InGaZnO4 (amorphous, quench rate = 270 K/ps), Zn atom (neighbours O at 1.92, 1.94 and 2.00 Å; H at 1.62 Å; nearest metal Ga at 2.98 Å; 1.62 Å from the defect) at interstitial H (charge -1; as H on metal; nearest metals Zn at 1.6 Å, In at 1.8 Å, Ga at 2.5 Å, Zn at 3.0 Å and In at 3.2 Å) by r²SCAN (remark: such values missed their lab check; a learned potential made the glass; usually not the lowest form at this charge) -> ⁶⁷Zn quadrupolar coupling constant C_Q 11.1 MHz, ηQ 0.58